post-perovskite GeMgO3, substitutional Ti on the Mg site, 1 of 6 replaced
functional: DFT (r2SCAN)
a-axis length: 2.835 Å
unit cell dimension b: 9.430 Å
unit-cell parameter c: 6.934 Å
⟨d⟩ from the doped site to its 8 NNs: 2.257 Å
ΔV_atom/V_atom: 1.905 %

Co3Ru (P-3m1, no. 164)
functional: SevenNet-0 (machine-learned potential)
mean atomic volume: 12.0 Å3/atom

Al2MoTi3 (P-3m1, no. 164), neutral Ti on the Mo site, 54-atom simulation cell, with respect to the elemental phases
functional: DFT-LDA
remark: doubtful: it includes the strain energy of another functional's geometry
E_form: 0.68 eV

O3Pt2S5Ti2 (Cm, no. 8)
functional: SevenNet-0 (machine-learned potential)
E_form: -1.03 eV per atom

AsAu2Cs4Sb (Amm2, no. 38), neutral As on the Sb site, 32-atom simulation cell, with respect to the elemental phases
functional: hybrid DFT (HSE06)
E_form: 0.15 eV

NbSe7TeW3 (P3m1, no. 156), substitutional Ta on the W site (site 1 of 3), 1 of 9 replaced
functional: r2SCAN+D3(BJ)
mean density of states in a window of roughly ±0.4 eV centred on EF: 0.336 states/eV per atom

CdIn7Se8 (P-6m2), close pair
functional: PBEsol+D3
remark: doubtful: it includes the strain energy of another functional's geometry
pair interaction energy (negative = attractive): -0.009 eV

Pd5SnSe (P4/mmm)
functional: r2SCAN+rVV10
mean density of states in a window of roughly ±0.4 eV centred on EF: 0.535 states/eV per atom

AlCoTiV, (110)-oriented film, thickness ~8 Å, Ga replacing the outermost Al atoms
functional: BEEF-vdW
net spin moment: 0.70 μ_B/atom

In6PtSr2(10-10) (P-3m1, no. 164), 17.1 Å thin film
functional: HSEsol
calculated energy band gap: 0.00 eV

Ca3Ga2Ge4(010) (C2/m, no. 12), 6.1 Å thin film
functional: PET-MAD-S 1.6 (machine-learned potential)
surface energy: 0.92 J/m²

BiO3Sr(11-20) (R-3, no. 148), 9.1 Å thin film
functional: hybrid DFT (HSE06)
electron affinity: 3.82 eV